According to TASK, PdPt4Ni3 (space group I4/mmm) has a calculated band gap of 0.00 eV.
At the HSE06 level, Mg4SnTe5 (space group Imm2) shows a calculated band gap of 1.74 eV.
At the r²SCAN+rVV10 level, ordered ReS1.25Se0.5Te0.25 (space group P3m1) shows a calculated band gap of 0.00 eV.
According to r²SCANh, In3AlGa2As3Sb3 (space group P31m) has a calculated band gap of 0.60 eV.
According to WC+SOC, RuRh2In3 (space group I4/mmm) has a calculated band gap of 0.00 eV.
At the HSE06@PBE level, ordered Hf0.5Zr0.5OSe (space group Pmm2) (at 6 GPa) shows a calculated band gap of 1.78 eV.
According to HSE06, CaO2 (space group I4/mmm) has a calculated band gap of 5.04 eV.
According to GW (G₀W₀@r²SCAN), C12H14Cl2N2O8 (space group P-1) (at 3 GPa) has a calculated band gap of 6.10 eV.